Calculated properties

Compound	Space group	Functional	Remark	ΔE$_{mix}$ vs. Pm$\bar{3}$m Ca$_{3}$NBi and Pm$\bar{3}$m Mg$_{3}$NBi [meV per atom]
CaMg2NBi	P4/mmm	r²SCAN	doubtful: the cell and its end members may not have kept one structure	24.38
Ca$_{2}$MgNBi	P4/mmm, tetragonal	PET-OMAD-S (machine-learned potential)	doubtful: the cell and its end members may not have kept one structure	-5.033